DFT results

We ran HISS on Fe substituting for Al in Al4ZnNi (space group #70) (1/16 substitution) and found that its density of states N(E) averaged over approximately E_F ± 0.4 eV is 0.261 states/eV per atom, its spin polarisation in the vicinity of the Fermi level is -1.99 %, its total magnetic moment per cell is 3.196 μB and its largest atomic spin magnetic moment is 3.452 μB.